Simulation summary

With RPBE//rev-vdW-DF2, we obtain for the reaction Cu(P(CH3)3)(acac)* → Cu(P(CH3)3)* + acac* on Al-terminated θ-CuAl2(001) precovered with 1.6 acac per nm² (1.83 nm² cell, acac: acetylacetonate) (remark: the surface itself rearranges; an adsorbed state may be short-lived; it may split as it lands; the layer rearranges into a higher form than its reference, and a lower one may exist; only an estimate, as no saddle converged) an Ea from the adsorbed reactant of 0.35 eV.
With r²SCAN+rVV10//rev-vdW-DF2, we obtain for the elementary step IrCl(CO)3* → IrCl(CO)2* + CO* on Ir(111) at an Si precoverage of 7.8 nm⁻² (supercell area of 1.03 nm²) (remark: the same calculation in rev-vdW-DF2 missed its lab check on clean surfaces' barriers; a bond is so stretched that an adsorbate may be little more than its pieces; it may split as it lands; the barrier may be far too high, as the path may not begin at the reactant's lowest pose; only an estimate, as no saddle converged) an Ea from the adsorbed reactant of 0.65 eV.
Calculations on the reaction Ti(N(CH3)2)2Cl2* → Ti(N(CH3)2)Cl2* + N(CH3)2* on Si-terminated C54-TiSi2(111) precovered with 17.6 Ti per nm² (supercell area of 1.36 nm²) with optB88-vdW//rev-vdW-DF2 (remark: the same calculation in rev-vdW-DF2 missed its lab check on clean surfaces' barriers; the program warned about an electronic state; an adsorbed state may be short-lived; it may split as it lands) yield an Ea from the adsorbed reactant of 0.26 eV.
With optB88-vdW//rev-vdW-DF2, we obtain for the elementary step (CH3)3CNH2* → CH3C(CH2)(CH3)NH2* + H* on F-covered Mo(110) with 10.7 preadsorbed F atoms per nm² (supercell area of 1.12 nm²) (remark: the same calculation in rev-vdW-DF2 missed its lab check on clean surfaces' barriers; the layer rearranges into a higher form than its reference, and a lower one may exist; the layer has a lower arrangement that the search missed) an Ea from the adsorbed reactant of 1.08 eV.
With rev-vdW-DF2, we obtain for the reaction (Cp)* → CHCHCHCHCH* on Co/Si-terminated CoSi2(110) (remark: this method missed its lab check) an Ea from the adsorbed reactant of 0.83 eV.
With RPBE//rev-vdW-DF2, we obtain for dissociation of adsorbed Ni(CH2CHCH2)2 into adsorbed Ni(CH2CHCH2)(CH2CHCH) and adsorbed H on Ni-terminated δ-Ni2Si(100), axes ordered b < a < c, at a CH3 precoverage of 6.7 nm⁻² (supercell area of 1.05 nm²) (remark: the surface itself rearranges; the layer rearranges into a higher form than its reference, and a lower one may exist; getting through the layer probably has a higher barrier; the reactant is unbound in this method, so this means little) an Ea from the adsorbed reactant of 2.27 eV.
With optB88-vdW//rev-vdW-DF2, we obtain for the conversion of surface-bound CH3CH2I to surface-bound CH2CH2I and one H adatom on Rh(111) with acac preadsorbed at an areal density of 1.9 nm⁻² (1.57 nm² cell, acac: acetylacetonate) (remark: the same calculation in rev-vdW-DF2 missed its lab check on clean surfaces' barriers) an Ea from the adsorbed reactant of 1.07 eV.
With optB88-vdW//rev-vdW-DF2, we obtain for the dissociation of WO2Cl2* into WOCl2* and O* on the Si-terminated (112) surface of tetragonal WSi2 precovered with 14.5 Si/nm² (supercell area of 1.24 nm²) (remark: the same calculation in rev-vdW-DF2 missed its lab check on clean surfaces' barriers; the surface itself rearranges; the saddle has no imaginary mode on a rigid slab; the search may have missed a lower arrangement of the layer; the saddle is mainly another motion than the bond's breaking) an Ea from the adsorbed reactant of 1.00 eV.
Calculations on the reaction HCHO* → CH2* + O* on Ru(0001) precovered with 1.9 (MeCp) per nm² (1.59 nm² cell) with r²SCAN+rVV10//rev-vdW-DF2 (remark: the same calculation in rev-vdW-DF2 missed its lab check on clean surfaces' barriers) yield an Ea from the adsorbed reactant of 0.96 eV and a reverse activation energy relative to the separately adsorbed products of 2.04 eV.
Calculations on the reaction Ta(N(CH3)2)5(NH)* → Ta(HN(CH3)2)(N(CH3)2)4N* on N-terminated ε-TaN(10-11) with optB88-vdW//rev-vdW-DF2 (remark: the same calculation in rev-vdW-DF2 missed its lab check; only an estimate, as no saddle converged) yield an Ea from the adsorbed reactant of 1.19 eV.
Calculations on CO2_ads → CO_ads + O_ads on aluminum-terminated Ni2Al3(10-11) with r²SCAN+rVV10//rev-vdW-DF2 (remark: the same calculation in rev-vdW-DF2 missed its lab check) yield an Ea from the adsorbed reactant of 0.69 eV and an ETS relative to the gas-phase reactant of -1.37 eV.
With RPBE//rev-vdW-DF2, we obtain for the reaction Mo(C6H6)* → Mo(cyclo[CCHCHCHCHCH])* + H* on Si-terminated Mo5Si3(110) an Ea from the adsorbed reactant of 1.81 eV.